Simulation summary

Calculations on As4 Cd1 Ge1 Pb1 Zn1 (I-4) with r²SCAN yield a mixing energy relative to CdZnGe2As4 and CdZnPb2As4 in the I-4 structure of 15.97 meV/atom.